When the aqueous HF + H3O⁺ etch step on an oxidized Ta nitride surface (cluster TaO(OH)2-NHTaO(OH)2, Ta-N bond broken) (3 further explicit waters, etchant at 1 mol/L, its parts already together, a path on which the metal first binds the new group) is calculated with PBE0-D3(BJ)/SMD//B3LYP-D4 (remark: this method missed its lab check; includes the metal's uptake of water; the metal may hold too few waters; forms with a further bridge, which can be much lower, were left out), the Gibbs energy of the reactant complex relative to the separated reactants (25 °C) is -100.8 kJ/mol, the Gibbs energy of the first transition state relative to the separated reactants (Ta-F forms and H transfer, 25 °C) is -84.3 kJ/mol, the Gibbs energy of the intermediate relative to the separated reactants (with the bond whole and a new group other than water on the metal, 25 °C) is -141.1 kJ/mol, the Gibbs energy of the second transition state relative to the separated reactants (Ta-N breaks, 25 °C) is -91.2 kJ/mol and the Gibbs energy of the product complex relative to the separated reactants (25 °C) is -198.5 kJ/mol.

We ran r2SCAN-D4/SMD//B3LYP-D4 on the attack of aqueous F⁻, accompanied by NH4⁺, that breaks the Si–Si bond of the Si cluster model Si(SiH3)F2-SiH3 (3 further explicit waters, etchant at 1 mol/L, its parts already together, associative path) (remark: this method missed its lab check) and found that its Gibbs energy of the reactant complex relative to the separated reactants (25 °C) is 23.3 kJ/mol, its Gibbs energy of the first intermediate relative to the separated reactants (adduct, 25 °C) is -9.7 kJ/mol, its Gibbs energy of the second transition state relative to the separated reactants (Si-O forms and Si-Si breaks, 25 °C) is 53.4 kJ/mol, its Gibbs energy of the second intermediate relative to the separated reactants (with the bond broken and a new group on the center, 25 °C) is 38.1 kJ/mol and its Gibbs energy of the product complex relative to the separated reactants (25 °C) is -122.3 kJ/mol.

When the cleavage of the Si-N bond in Si(NH2)2F-NHSiH3 (a Si3N4 model cluster) by aqueous F⁻ (6 further explicit waters, etchant at 1 mol/L, associative path) is calculated with ωB97M-V/SMD//B3LYP-D4 (remark: this method missed its lab check), the Gibbs energy of the reactant complex relative to the separated reactants (25 °C) is 9.1 kJ/mol, the Gibbs energy of the first transition state relative to the separated reactants (Si-O forms, 25 °C) is 39.8 kJ/mol, the Gibbs energy of the first intermediate relative to the separated reactants (adduct, 25 °C) is 35.3 kJ/mol, the Gibbs energy of the second transition state relative to the separated reactants (2 H transfers, 25 °C) is 53.6 kJ/mol, the Gibbs energy of the second intermediate relative to the separated reactants (adduct, 25 °C) is 46.9 kJ/mol and the Gibbs energy of the third transition state relative to the separated reactants (H transfer, 25 °C) is 51.0 kJ/mol.

We ran r2SCAN-D4/SMD//B3LYP-D4 on silicon–hydrogen bond cleavage by the OH⁻ ion in water for silicon modeled as a SiH(SiH3)2-H cluster (2 further explicit waters, etchant at 1 mol/L, associative path) (remark: this method missed its lab check) and found that its Gibbs energy of the reactant complex relative to the separated reactants (25 °C) is 29.6 kJ/mol, its Gibbs energy of the first transition state relative to the separated reactants (Si-O forms, 25 °C) is 38.1 kJ/mol, its Gibbs energy of the first intermediate relative to the separated reactants (adduct, 25 °C) is 23.6 kJ/mol, its Gibbs energy of the second intermediate relative to the separated reactants (with the bond broken and a new group on the center, 25 °C) is 38.3 kJ/mol and its Gibbs energy of the product complex relative to the separated reactants (25 °C) is -65.7 kJ/mol.

When the oxidative attack of H2O2 on the Ge–Si bond of the Ge(SiH3)2F–SiH3 cluster model of SiGe in water (3 further explicit waters, etchant at 1 mol/L, multistep oxidation) is calculated with LC-ωPBE-D3(BJ)/SMD//B3LYP-D4 (remark: this method missed its lab check), the Gibbs energy of the reactant complex relative to the separated reactants (25 °C) is 25.3 kJ/mol, the Gibbs energy of the first transition state relative to the separated reactants (Si-O forms and 2 H transfers, 25 °C) is 91.0 kJ/mol, the Gibbs energy of the intermediate relative to the separated reactants (with the bond whole, 25 °C) is 91.3 kJ/mol, the Gibbs energy of the second transition state relative to the separated reactants (Ge-O forms, Ge-Si breaks, O-O breaks and 2 H transfers, 25 °C) is 122.5 kJ/mol and the Gibbs energy of the product complex relative to the separated reactants (25 °C) is -414.2 kJ/mol.

We ran PBE0-D3(BJ)/SMD//B3LYP-D4 on the oxidation of the Si-Ge bond in the SiGe cluster model SiH2F-GeH3 by aqueous peracetic acid (3 further explicit waters, etchant at 1 mol/L, multistep oxidation) (remark: this method missed its lab check) and found that its Gibbs energy of the reactant complex relative to the separated reactants (25 °C) is 25.8 kJ/mol, its Gibbs energy of the intermediate relative to the separated reactants (adduct, 25 °C) is 35.3 kJ/mol, its Gibbs energy of the second transition state relative to the separated reactants (Si-O forms, Ge-O forms, Si-Ge breaks and O-O breaks, 25 °C) is 59.1 kJ/mol and its Gibbs energy of the product complex relative to the separated reactants (25 °C) is -428.8 kJ/mol.

When the cleavage of the Si–N bond of Si(OH)2-NH in cyclic Si(OH)2NH(SiH2NH)2, a cluster model for silicon nitride, by aqueous OH⁻ (3 further explicit waters, etchant at 1 mol/L, associative path) is calculated with PBE0-D3(BJ)/SMD//B3LYP-D4 (remark: this method missed its lab check), the Gibbs energy of the reactant complex relative to the separated reactants (25 °C) is -2.2 kJ/mol, the Gibbs energy of the first transition state relative to the separated reactants (Si-O forms, 25 °C) is 50.9 kJ/mol, the Gibbs energy of the intermediate relative to the separated reactants (adduct, 25 °C) is 37.5 kJ/mol, the Gibbs energy of the second transition state relative to the separated reactants (Si-N breaks and 2 H transfers, 25 °C) is 51.8 kJ/mol and the Gibbs energy of the product complex relative to the separated reactants (25 °C) is -46.1 kJ/mol.

We ran ωB97M-V/SMD//B3LYP-D4 on the Si-O bond-breaking step in wet etching of SiO2 (modeled by the Si(OH)3-OSiH3 cluster) by liquid water (6 further explicit waters, in pure water, associative path) (remark: this method missed its lab check) and found that its Gibbs energy of the reactant complex relative to the separated reactants (25 °C) is 9.3 kJ/mol, its Gibbs energy of the first intermediate relative to the separated reactants (adduct, 25 °C) is 78.0 kJ/mol, its Gibbs energy of the second intermediate relative to the separated reactants (adduct, 25 °C) is 71.6 kJ/mol and its Gibbs energy of the product complex relative to the separated reactants (25 °C) is 23.7 kJ/mol.

We ran ωB97M-V/SMD//B3LYP-D4 on the breaking of the germanium–germanium bond in GeH(SiH3)2-GeH3 (a molecular model of SiGe) by the OH⁻ ion in water (3 further explicit waters, etchant at 1 mol/L, direct path with no adduct) (remark: this method missed its lab check) and found that its Gibbs energy of the reactant complex relative to the separated reactants (25 °C) is 33.8 kJ/mol, its Gibbs energy of the first transition state relative to the separated reactants (Ge-O forms, Ge-Ge breaks and H transfer, 25 °C) is 91.3 kJ/mol, its Gibbs energy of the intermediate relative to the separated reactants (with the bond broken and a new group on the center, 25 °C) is 86.1 kJ/mol, its Gibbs energy of the second transition state relative to the separated reactants (H transfer, 25 °C) is 117.6 kJ/mol and its Gibbs energy of the product complex relative to the separated reactants (25 °C) is 48.8 kJ/mol.

We ran LC-ωPBE-D3(BJ)/SMD//B3LYP-D4 on the Si-Ge bond-breaking step in wet etching of SiGe (modeled by the Si(GeH3)(OH)2-GeH3 cluster) by liquid water (3 further explicit waters, in pure water, associative path) (remark: this method missed its lab check) and found that its Gibbs energy of the reactant complex relative to the separated reactants (25 °C) is 10.3 kJ/mol, its Gibbs energy of the first intermediate relative to the separated reactants (adduct, 25 °C) is 82.4 kJ/mol, its Gibbs energy of the second transition state relative to the separated reactants (Si-Ge breaks, 25 °C) is 92.3 kJ/mol, its Gibbs energy of the second intermediate relative to the separated reactants (with the bond broken and a new group on the center, 25 °C) is 71.2 kJ/mol and its Gibbs energy of the product complex relative to the separated reactants (25 °C) is -70.6 kJ/mol.

When the oxidation of the Si-Si bond in the silicon cluster model Si(OH)3-SiH3 by aqueous H2O2/HCl (3 further explicit waters, etchant at 1 mol/L, its parts already together, multistep oxidation) is calculated with LC-ωPBE-D3(BJ)/SMD//B3LYP-D4 (remark: this method missed its lab check), the Gibbs energy of the reactant complex relative to the separated reactants (25 °C) is 7.2 kJ/mol, the Gibbs energy of the first transition state relative to the separated reactants (Si-O forms, 25 °C) is 59.8 kJ/mol, the Gibbs energy of the first intermediate relative to the separated reactants (adduct, 25 °C) is 51.0 kJ/mol, the Gibbs energy of the second transition state relative to the separated reactants (H transfer, 25 °C) is 51.7 kJ/mol, the Gibbs energy of the second intermediate relative to the separated reactants (adduct, 25 °C) is 55.1 kJ/mol and the Gibbs energy of the third transition state relative to the separated reactants (Si-O forms, Si-Si breaks, O-O breaks and H transfer, 25 °C) is 107.0 kJ/mol.

We ran ωB97M-V/C-PCM//B3LYP-D4 on the aqueous cleavage of the Si-O bond of Si(OH)-O at a corner of the prism Si6O9, on the edge between its two triangles, whose other corners bear H (a cluster model of SiO2) by HF2⁻ (3 further explicit waters, etchant at 1 mol/L, associative path) (remark: this method missed its lab check) and found that its Gibbs energy of the reactant complex relative to the separated reactants (25 °C) is 18.9 kJ/mol, its Gibbs energy of the first transition state relative to the separated reactants (Si-F forms, 25 °C) is 45.5 kJ/mol, its Gibbs energy of the first intermediate relative to the separated reactants (adduct, 25 °C) is 17.3 kJ/mol, its Gibbs energy of the second transition state relative to the separated reactants (Si-F forms and H transfer, 25 °C) is 60.5 kJ/mol, its Gibbs energy of the second intermediate relative to the separated reactants (adduct, 25 °C) is 57.4 kJ/mol and its Gibbs energy of the product complex relative to the separated reactants (25 °C) is 12.5 kJ/mol.

We ran PBE0-D3(BJ)/SMD//B3LYP-D4 on aqueous-phase silicon–nitrogen bond cleavage by HF in hydrogen-rich nitride or polysilazane modeled as the SiH2(NH2)–NHSiH3 cluster (3 further explicit waters, etchant at 1 mol/L, associative path) (remark: this method missed its lab check) and found that its Gibbs energy of the reactant complex relative to the separated reactants (25 °C) is 5.8 kJ/mol, its Gibbs energy of the first transition state relative to the separated reactants (Si-F forms, 25 °C) is 19.0 kJ/mol, its Gibbs energy of the first intermediate relative to the separated reactants (adduct, 25 °C) is -39.4 kJ/mol, its Gibbs energy of the second transition state relative to the separated reactants (Si-O forms and 2 H transfers, 25 °C) is 16.6 kJ/mol, its Gibbs energy of the second intermediate relative to the separated reactants (adduct, 25 °C) is -40.3 kJ/mol and its Gibbs energy of the product complex relative to the separated reactants (25 °C) is -67.3 kJ/mol.

When the hydrolysis of the Si–H bond of Si(OH)2F-H in water (3 further explicit waters, in pure water, associative path) is calculated with DLPNO-CCSD(T)/CBS//B3LYP-D4 plus ωB97M-V/SMD solvation (remark: this method missed its lab check), the Gibbs energy of the reactant complex relative to the separated reactants (25 °C) is 11.8 kJ/mol, the Gibbs energy of the first transition state relative to the separated reactants (Si-O forms and 2 H transfers, 25 °C) is 78.7 kJ/mol, the Gibbs energy of the intermediate relative to the separated reactants (adduct, 25 °C) is 71.5 kJ/mol, the Gibbs energy of the second transition state relative to the separated reactants (Si-H breaks and H transfer, 25 °C) is 93.7 kJ/mol and the Gibbs energy of the product complex relative to the separated reactants (25 °C) is -70.0 kJ/mol.

We ran ωB97M-V/C-PCM//B3LYP-D4 on the aqueous cleavage of the Si-Ge bond of SiH2(OH)-GeH3 (a cluster model of SiGe) by OH⁻ (3 further explicit waters, etchant at 1 mol/L, associative path) (remark: this method missed its lab check) and found that its Gibbs energy of the reactant complex relative to the separated reactants (25 °C) is -19.2 kJ/mol, its Gibbs energy of the first transition state relative to the separated reactants (Si-O forms, 25 °C) is 35.6 kJ/mol, its Gibbs energy of the first intermediate relative to the separated reactants (adduct, 25 °C) is -5.1 kJ/mol, its Gibbs energy of the second intermediate relative to the separated reactants (with the bond broken and a new group on the center, 25 °C) is -46.7 kJ/mol, its Gibbs energy of the third transition state relative to the separated reactants (H transfer, 25 °C) is -28.3 kJ/mol and its Gibbs energy of the product complex relative to the separated reactants (25 °C) is -94.0 kJ/mol.

When Si–C bond cleavage in the SiC or SiCO cluster model Si(OH)3-CH2SiH3 by HF2⁻ in aqueous solution (1 further explicit water, etchant at 1 mol/L, associative path) is calculated with LC-ωPBE-D3(BJ)/SMD//B3LYP-D4 (remark: this method missed its lab check; with so few waters the separated reactants lie too high, so the etchant seems too reactive), the Gibbs energy of the reactant complex relative to the separated reactants (25 °C) is 13.8 kJ/mol, the Gibbs energy of the first transition state relative to the separated reactants (Si-F forms, 25 °C) is 62.3 kJ/mol, the Gibbs energy of the intermediate relative to the separated reactants (adduct, 25 °C) is 52.0 kJ/mol, the Gibbs energy of the second transition state relative to the separated reactants (Si-C breaks and H transfer, 25 °C) is 151.9 kJ/mol and the Gibbs energy of the product complex relative to the separated reactants (25 °C) is -62.2 kJ/mol.

We ran ωB97M-V/SMD//B3LYP-D4 on Ge-Ge bond oxidation by aqueous peracetic acid (Ge cluster model GeH2(GeH3)-GeH3) (3 further explicit waters, etchant at 1 mol/L, one-step oxidation) (remark: this method missed its lab check) and found that its Gibbs energy of the reactant complex relative to the separated reactants (25 °C) is 21.1 kJ/mol and its Gibbs energy of the product complex relative to the separated reactants (25 °C) is -330.9 kJ/mol.

When the cleavage of the Ge-H bond in Ge(OH)3-H by aqueous F⁻ (3 further explicit waters, etchant at 1 mol/L, associative path) is calculated with DLPNO-CCSD(T)/CBS//B3LYP-D4 plus ωB97M-V/SMD solvation (remark: this method missed its lab check), the Gibbs energy of the reactant complex relative to the separated reactants (25 °C) is 23.5 kJ/mol, the Gibbs energy of the first transition state relative to the separated reactants (Ge-F forms, 25 °C) is 38.5 kJ/mol, the Gibbs energy of the first intermediate relative to the separated reactants (adduct, 25 °C) is 39.0 kJ/mol, the Gibbs energy of the second transition state relative to the separated reactants (Ge-H breaks, 25 °C) is 159.8 kJ/mol, the Gibbs energy of the second intermediate relative to the separated reactants (with the bond broken and a new group on the center, 25 °C) is 145.7 kJ/mol and the Gibbs energy of the third transition state relative to the separated reactants (2 H transfers, 25 °C) is 160.1 kJ/mol.

When the breaking of the Si-O bond in a cluster model of SiO2, Si(OH)3-OSiH3, on reaction with OH⁻ in the aqueous phase (2 further explicit waters, etchant at 1 mol/L, associative path) is calculated with r2SCAN-D4/SMD//B3LYP-D4 (remark: this method missed its lab check), the Gibbs energy of the reactant complex relative to the separated reactants (25 °C) is -28.6 kJ/mol, the Gibbs energy of the first transition state relative to the separated reactants (Si-O forms, 25 °C) is 21.1 kJ/mol, the Gibbs energy of the intermediate relative to the separated reactants (adduct, 25 °C) is -5.3 kJ/mol, the Gibbs energy of the second transition state relative to the separated reactants (Si-O breaks, 25 °C) is 11.7 kJ/mol and the Gibbs energy of the product complex relative to the separated reactants (25 °C) is -36.6 kJ/mol.

We ran PBE0-D3(BJ)/SMD//B3LYP-D4 on the cleavage of the Si–N bond of the silicon nitride cluster model SiF3-NH2 by H3PO4 in aqueous solution (3 further explicit waters, etchant at 1 mol/L, associative path) (remark: this method missed its lab check) and found that its Gibbs energy of the reactant complex relative to the separated reactants (25 °C) is 24.4 kJ/mol, its Gibbs energy of the first intermediate relative to the separated reactants (adduct, 25 °C) is 13.8 kJ/mol, its Gibbs energy of the second intermediate relative to the separated reactants (adduct, 25 °C) is -40.1 kJ/mol, its Gibbs energy of the third transition state relative to the separated reactants (Si-O forms, 25 °C) is -9.5 kJ/mol, its Gibbs energy of the third intermediate relative to the separated reactants (adduct, 25 °C) is -52.9 kJ/mol and its Gibbs energy of the fourth transition state relative to the separated reactants (Si-N breaks and 4 H transfers, 25 °C) is 14.3 kJ/mol.

When the splitting of the germanium–hydrogen bond of Ge(SiH3)2F–H (a cluster mimicking SiGe) by the OH⁻ anion in water (3 further explicit waters, etchant at 1 mol/L, associative path) is calculated with LC-ωPBE-D3(BJ)/SMD//B3LYP-D4 (remark: this method missed its lab check), the Gibbs energy of the reactant complex relative to the separated reactants (25 °C) is 34.3 kJ/mol, the Gibbs energy of the intermediate relative to the separated reactants (adduct, 25 °C) is -5.6 kJ/mol, the Gibbs energy of the second transition state relative to the separated reactants (Ge-H breaks and 2 H transfers, 25 °C) is 98.6 kJ/mol and the Gibbs energy of the product complex relative to the separated reactants (25 °C) is -13.0 kJ/mol.

When Si–H bond cleavage in SiHF2-H by HF in aqueous solution (3 further explicit waters, etchant at 1 mol/L, associative path) is calculated with LC-ωPBE-D3(BJ)/SMD//B3LYP-D4 (remark: this method missed its lab check), the Gibbs energy of the reactant complex relative to the separated reactants (25 °C) is 26.0 kJ/mol, the Gibbs energy of the first transition state relative to the separated reactants (Si-F forms and 2 H transfers, 25 °C) is 28.3 kJ/mol, the Gibbs energy of the intermediate relative to the separated reactants (adduct, 25 °C) is 8.5 kJ/mol, the Gibbs energy of the second transition state relative to the separated reactants (Si-H breaks and H transfer, 25 °C) is 59.4 kJ/mol and the Gibbs energy of the product complex relative to the separated reactants (25 °C) is -75.2 kJ/mol.

When the aqueous cleavage of the Si-C bond of Si(OSiH3)2(OH)-CH3 (a cluster model of a low-k organosilicate) by acid hydrolysis with H3O⁺ (3 further explicit waters, etchant at 1 mol/L, dissociative path) is calculated with LC-ωPBE-D3(BJ)/SMD//B3LYP-D4 (remark: this method missed its lab check; probably too high, as the hydronium must stay beside the bond), the Gibbs energy of the reactant complex relative to the separated reactants (25 °C) is 38.6 kJ/mol, the Gibbs energy of the first transition state relative to the separated reactants (Si-C breaks and 3 H transfers, 25 °C) is 194.2 kJ/mol, the Gibbs energy of the first intermediate relative to the separated reactants (with the bond broken and nothing in its place, 25 °C) is 185.0 kJ/mol, the Gibbs energy of the second intermediate relative to the separated reactants (with the bond whole, 25 °C) is 192.8 kJ/mol and the Gibbs energy of the product complex relative to the separated reactants (25 °C) is -42.1 kJ/mol.

We ran r2SCAN-D4/SMD//B3LYP-D4 on the aqueous cleavage of the Si-Ge bond of Si(GeH3)(OH)2-GeH3 (a cluster model of SiGe) by H2F3⁻ (3 further explicit waters, etchant at 1 mol/L, associative path) (remark: this method missed its lab check) and found that its Gibbs energy of the reactant complex relative to the separated reactants (25 °C) is 3.6 kJ/mol, its Gibbs energy of the first transition state relative to the separated reactants (Si-F forms and H transfer, 25 °C) is 44.3 kJ/mol, its Gibbs energy of the first intermediate relative to the separated reactants (adduct, 25 °C) is 19.4 kJ/mol, its Gibbs energy of the second transition state relative to the separated reactants (2 H transfers, 25 °C) is 27.1 kJ/mol, its Gibbs energy of the second intermediate relative to the separated reactants (adduct, 25 °C) is 29.7 kJ/mol and its Gibbs energy of the third transition state relative to the separated reactants (Si-Ge breaks, 25 °C) is 27.5 kJ/mol.